Computed values

Q: What does rMS-RPBEl give for YCo4Ga in F-43m?
A: The average volume per atom is 13.7 Å^3/atom.